HISS gives HfTi2Ru in #123 a theoretical band gap of 0.00 eV.
HISS+SOC gives ordered Mg0.4Cd0.4Zn0.2Te in #160 a theoretical band gap of 1.96 eV.
DFT-HSE06 gives ZrNi2Si2 in I4/mmm (at 10 GPa) a theoretical band gap of 0.00 eV.
DFT-HSE06 predicts that Zr4InSiC2 in #187 has a theoretical band gap of 0.00 eV.
evGW0@r2SCAN gives BN in #42 ([100], [010] shear strain component = +4.5%) a theoretical band gap of 5.30 eV. In the lab, unstrained BN (hexagonal, P63/mmc) shows a band gap of 5.9 eV.
r2SCAN+D3(BJ)-ATM gives WPt2 in Immm (+3% biaxial strain in the (001) plane) a theoretical band gap of 0.00 eV.
WC predicts that CaRu3B2 in P6/mmm (on the lattice of CaCo3B2) has a theoretical band gap of 0.00 eV.
DFT (LDA) gives ZrC2 in #191 (using the ZrB2 cell parameters) a theoretical band gap of 0.00 eV.
WC gives Cd2SnSe2S2 in #42 a theoretical band gap of 1.22 eV.
DFT-HSE06 predicts that KTe in Pbam (-1.6% biaxial strain in the (001) plane) has a theoretical band gap of 1.55 eV.
HSEsol predicts that AgHg2GaTe4 in #121 (ε_biax = +1.2% in the (001) plane) has a theoretical band gap of 0.54 eV.
HISS gives rocksalt ZrN in #225 ([001], [110] shear strain component = +6.75%) a theoretical band gap of 0.00 eV. Experimentally, unstrained ZrN (NaCl type, Fm-3m) has a band gap of 0 eV (a metal, no gap).